{"formula": "intermetallic TiTaCu", "sg": "P4/nmm", "xc": "r2SCAN meta-GGA", "D(E) averaged from about 0.2 eV below to about 0.2 eV above E_F [states/eV per atom]": 0.910, "isotropically averaged Drude plasma energy [eV]": 5.219, "in-plane Drude plasma frequency [eV]": 5.934, "Drude plasma frequency for light polarized along c [eV]": 3.359, "orientationally averaged ρλ figure of merit [10⁻¹⁶ Ω m²]": 7.939, "basal-plane ρλ [10⁻¹⁶ Ω m²]": 6.132}
{"formula": "silver manganese zirconium selenide Ag₂MnZrSe₄", "sg": "Fmm2", "xc": "HSE06 hybrid DFT", "net spin moment [μB/atom]": 0.00}
{"formula": "Na₂SnGeCl₆", "sg": "R3", "case": "at the lattice parameters of Na₂SnGeBr₆", "xc": "HISS", "remark": "doubtful: a control may not isolate what it is meant to, or may not be quite as described", "frequency of the lowest Γ-point optical mode (negative values denote imaginary frequencies) [cm⁻¹]": 19.46}
{"formula": "strontium zinc oxysulfide", "sg": "P6₃mc", "xc": "HSE06 hybrid DFT", "calculated smallest direct gap [eV]": 3.815}
{"formula": "TlK₄CuO₂S", "sg": "P4/mmm", "xc": "r2SCAN meta-GGA", "cell volume per atom [Å3/atom]": 26.9}
{"formula": "RbScSbH", "sg": "P3m1", "xc": "HSE06 hybrid DFT", "calculated smallest direct gap [eV]": 2.477}
{"formula": "potassium lanthanum indium bromide KLaIn₂Br₆", "sg": "R3", "xc": "r2SCAN+rVV10", "formation energy [eV/atom]": -1.74}
{"formula": "Fe6SiGe2", "sg": "P-62m", "xc": "optB88-vdW", "calculated band-gap energy [eV]": 0.00}
{"formula": "Li₂HgSnSSe₃", "sg": "Cm", "xc": "HSE06 hybrid DFT", "calculated band-gap energy [eV]": 1.89}
{"formula": "silver aluminum oxide", "sg": "Pna2₁", "case": "(001) in-plane biaxial strain of -3.6%, no out-of-plane cell relaxation", "xc": "DFT (PBEsol)", "remark": "doubtful", "mean clamped-ion dielectric constant": 4.587, "long-wavelength index of refraction (isotropic average)": 2.142}
{"formula": "K₄Se₃S", "sg": "P3m1", "xc": "rev-vdW-DF2", "calculated smallest direct gap [eV]": 0.901}
{"formula": "MgB₂GeO₆", "sg": "R-3", "xc": "B1WC", "calculated band-gap energy [eV]": 6.28}